Simulation summary

crystal  system  functional  remark  result
bare MgO(100)  C atom (bonded to 2 H, N and C; one of 4 alike) of intact adsorbed Hf(NEtMe)4, coverage 0.71 per nm²  r2SCAN ΔSCF on r2SCAN+rVV10 geometries  not checked against measurements  shift in C 1s core binding energy relative to carbon attached to 2 H, N and another C in Hf(NMeEt)4 gas -0.71 eV; initial-state component of the C 1s CLS relative to C bonded to 2 H, N and C in gaseous TEMAH 0.14 eV; final-state term of the C 1s CLS (total minus initial-state part) relative to C bonded to 2 H, N and C in gaseous TEMAH -0.85 eV
bare β-Ga2O3(010)  C atom (bonded to 3 H and C) of intact adsorbed EtOH, coverage 0.73 per nm²  HSE06 ΔSCF on r2SCAN+rVV10 geometries  not checked against measurements; the surface is metastable, as it has a lower form  C 1s CLS vs. C bonded to 3 H and C in gas-phase ethanol 0.15 eV